DFT results

## water-solvated [As(H3SiO4)(OH)2] complex, trigonal pyramidal, singlet, ligand bound by 1 O, protonated at O ×3; ligand, in any protonation state: silicate
ωB97M-V/SMD//B3LYP-D4 with no outer waters results
intrinsic atomic orbital charge on As: 1.41 e
intrinsic atomic orbital charge on the H3SiO4 ligand: -0.56 e
mean intrinsic atomic orbital charge per hydroxide ligand: -0.42 e
intrinsic atomic orbital charge on the most positive H: 0.428 e

## water-solvated [As(C6H4O2)(OH)] complex, trigonal pyramidal, singlet, ligand bound by 2 phenolic O; ligand, in any protonation state: catecholate
ωB97M-V/SMD//B3LYP-D4 with no outer waters results
intrinsic atomic orbital charge on As: 1.41 e
intrinsic atomic orbital charge on the catecholate ligand: -0.98 e
intrinsic atomic orbital charge on the hydroxide ligand: -0.43 e
intrinsic atomic orbital charge on the most positive H: 0.417 e

## [As(OH)2(H2O)]+ in water, trigonal-pyramidal geometry, singlet state
ωB97M-V/SMD//B3LYP-D4 with no outer waters results
intrinsic atomic orbital charge on As: 1.50 e
mean intrinsic atomic orbital charge per hydroxide ligand: -0.38 e
intrinsic atomic orbital charge on the water ligand: 0.27 e
intrinsic atomic orbital charge on the most positive H: 0.458 e